First-principles data

Q: What does r2SCAN meta-GGA give for Ca4AuN2 [Cmcm]?
A: The N_3d(E_F) of Ca in states/(eV·Ca atom) is 0.17, the N_5d(E_F) of Au in states/(eV·Au atom) is 0.020 and the N_2p(E_F) of N in states/(eV·N atom) is 0.14.

Task: estimate the r2SCAN meta-GGA result for the calcium copper tin germanide Ca2Cu4SnGe3 [P-4m2].
Answer: N_3d(E_F) of Ca in states/(eV·Ca atom) 0.27, N_3d(E_F) of Cu in states/(eV·Cu atom) 0.14, N_5s(E_F) of Sn in states/(eV·Sn atom) 0.081, N_5p(E_F) of Sn in states/(eV·Sn atom) 0.33, N_4s(E_F) of Ge in states/(eV·Ge atom) 0.049 and N_4p(E_F) of Ge in states/(eV·Ge atom) 0.50

Task: estimate the r2SCAN meta-GGA result for intermetallic Ba2Rh3AuSn4 [P-4m2].
Answer: N_5d(E_F) of Ba in states/(eV·Ba atom) 0.55, N_4d(E_F) of Rh in states/(eV·Rh atom) 0.70, N_5d(E_F) of Au in states/(eV·Au atom) 0.12, N_5s(E_F) of Sn in states/(eV·Sn atom) 0.056 and N_5p(E_F) of Sn in states/(eV·Sn atom) 0.56

Q: What does r2SCAN meta-GGA give for the platinum gold boride Pt3AuB [C2/m]?
A: The N_5d(E_F) of Pt in states/(eV·Pt atom) is 0.31, the N_5d(E_F) of Au in states/(eV·Au atom) is 0.12 and the N_2p(E_F) of B in states/(eV·B atom) is 0.15.